Calculated properties

InAlP2 (P-4m2) with C on 6.25% of the P sites (1.4×10²¹ cm⁻³) (ordered alloy, periodic array of neutral dopants, at the undoped r2SCAN lattice, no spin-orbit coupling) was studied in HSE06 on r2SCAN geometries (remark: not checked against measurements), where its hole–dopant coupling strength (RMS matrix element × cell volume, Δk = 0.78 Å⁻¹, 0.21 eV from the VBM) equals 6 eV Å³. Within HSE06 on r2SCAN geometries, Sb-site-doped AlSb (F-43m) with 5.4×10²⁰ Si atoms per cm³ (3.12% of that sublattice) (periodically repeated neutral impurity, at the pure host's r2SCAN+rVV10 lattice constants, SOC not included) (remark: not checked against measurements) is found to have a hole–dopant coupling strength (RMS matrix element × cell volume, Δk = 0.51 Å⁻¹, 0.21 eV from the VBM) of 30 eV Å³. Within HSE06 on r2SCAN+rVV10 geometries, γ-polytype InSe (R3m) where As occupies 6.25% of the Se sites, dopant density 1.1 × 10²¹ cm⁻³ (bulk layered, fixed cell of the undoped crystal (r2SCAN+rVV10), periodic neutral dopants, lower-half site (along z) with 3 In nearest neighbors, 3m site, SOC excluded) (remark: not checked against measurements; another form is close in energy, and other methods may prefer it) is found to have a hole–dopant coupling strength (RMS matrix element × cell volume, Δk = 0.37 Å⁻¹, 0.61 eV from the VBM) of 240 eV Å³. GaSb (F-43m) with a substitutional beryllium concentration of 1.1×10²¹ cm⁻³ (6.25% of the gallium sublattice) (periodically repeated neutral impurity, at the pure host's r2SCAN+rVV10 lattice constants, SOC not included) was studied in r2SCAN (remark: not checked against measurements), where its hole–dopant coupling strength (RMS matrix element × cell volume, Δk = 0.73 Å⁻¹, 0.32 eV from the VBM) equals 16 eV Å³. Within TASK on r2SCAN geometries, Al-site-doped AlSb (F-43m) with 5.4×10²⁰ Be atoms per cm³ (3.12% of that sublattice) (periodically repeated neutral impurity, at the pure host's r2SCAN+rVV10 lattice constants, SOC not included) (remark: not checked against measurements) is found to have a hole–dopant coupling strength (RMS matrix element × cell volume, Δk = 0.51 Å⁻¹, 0.21 eV from the VBM) of 36 eV Å³. BAs (F-43m) with a substitutional carbon concentration of 1.1×10²¹ cm⁻³ (3.12% of the arsenic sublattice) (periodic charge-neutral doping, pristine r2SCAN lattice constants, SOC not included) was studied in LAK on r2SCAN geometries (remark: not checked against measurements), where its hole–dopant coupling strength (RMS matrix element × cell volume, Δk = 0.66 Å⁻¹, 0.48 eV from the VBM) equals 38 eV Å³. Within r2SCAN, InAs (F-43m) with a substitutional tin concentration of 1.1×10²¹ cm⁻³ (6.25% of the arsenic sublattice) (periodically repeated neutral impurity, at the pure host's r2SCAN+rVV10 lattice constants, SOC not included) (remark: not checked against measurements) is found to have a hole–dopant coupling strength (RMS matrix element × cell volume, Δk = 0.73 Å⁻¹, 0.26 eV from the VBM) of 190 eV Å³. Within TASK on r2SCAN geometries, zinc-doped InAlP2 (P-4m2) containing 3.4×10²⁰ cm⁻³ of substitutional Zn_Al (3.12% of that sublattice) (long-range-ordered alloy, regularly spaced neutral dopants, constrained to the pristine r2SCAN cell, no SO coupling) (remark: not checked against measurements) is found to have a hole–dopant coupling strength (RMS matrix element × cell volume, Δk = 0.48 Å⁻¹, 0.17 eV from the VBM) of 150 eV Å³. CdTe (F-43m) with Li on 6.25% of the Cd sites (9.0×10²⁰ cm⁻³) (periodic array of neutral dopants, at the undoped r2SCAN+rVV10 lattice, no spin-orbit coupling) was studied in LAK on r2SCAN geometries (remark: not checked against measurements), where its hole–dopant coupling strength (RMS matrix element × cell volume, Δk = 0.68 Å⁻¹, 0.19 eV from the VBM) equals 20 eV Å³. Within r2SCAN, cadmium-doped InAlP2 (P-4m2) containing 6.8×10²⁰ cm⁻³ of substitutional Cd_In (6.25% of that sublattice) (long-range-ordered alloy, regularly spaced neutral dopants, constrained to the pristine r2SCAN cell, no SO coupling) (remark: not checked against measurements) is found to have a hole–dopant coupling strength (RMS matrix element × cell volume, Δk = 0.55 Å⁻¹, 0.19 eV from the VBM) of 76 eV Å³.